* Ti₄IrNi₃ (R3̄m, no. 166), -1.6% biaxial strain in the (0001) plane: SOGGA density of states within about 0.2 eV of the Fermi level 1.151 states/eV per atom, energy relative to the unstrained cell 6.452 meV/atom, mean in-plane stress, positive in tension -4.685 GPa
* HfSnS₂Se₂ (Cm, no. 8): vdW-DF density of states within about 0.2 eV of the Fermi level 0.170 states/eV per atom
* PdGa₆ (P4/mmm, no. 123): LDA+SOC density of states within about 0.2 eV of the Fermi level 0.328 states/eV per atom
* Sc₄PtAu₂Ga (R3̄m, no. 166), on the lattice of Sc4PtCu2Ga: TM density of states within about 0.2 eV of the Fermi level 0.658 states/eV per atom
* B₄N₂PBi (Cm, no. 8): DFT (r2SCAN) density of states within about 0.2 eV of the Fermi level 0.246 states/eV per atom
* Co₇Sn (Fm3̄m, no. 225): DFT-PBEsol density of states within about 0.2 eV of the Fermi level 1.308 states/eV per atom, spin polarisation near the Fermi level -67.17 %, largest spin moment on one atom 1.677 μB, magnetocrystalline anisotropy (positive for an easy axis) 0.000 meV/atom, magnetocrystalline anisotropy per volume (positive for an easy axis) 0.000 MJ/m³, orbital moment of the most magnetic element 0.073 μB
* Ti₂Ni₃Si₄ (P3̄m1, no. 164): DFT (r2SCAN) density of states within about 0.2 eV of the Fermi level 0.397 states/eV per atom
* Ti₃CoS₆ (R3̄, no. 148): DFT (r2SCAN) density of states within about 0.2 eV of the Fermi level 0.529 states/eV per atom